Calculated properties

With r²SCAN, we obtain for Zn4OS3 (P-43m) (temperature: 300, carriers: holes, doping: 19) a ratio of the best axis's peak power factor with holes at 300 K by AMSET to the worst axis's at that doping of 1.0, a peak figure of merit with holes at 300 K for an assumed lattice of 0.55, a holes' deformation potential of 2.0 eV, an electronic permittivity, as AMSET was given it of 5.4 and a static permittivity, as AMSET was given it of 9.4.

With Boltzmann equation in r2SCAN+U, we obtain for ZnCoFe4O8 (F-43m) a share of the lattice thermal conductivity that is tunnelling between modes at 300 K by the Boltzmann equation in r2SCAN+U of 2.59 % and a mean width of the phonons, as a share of their frequency, at 300 K by the Boltzmann equation in r2SCAN+U of 1.71 %.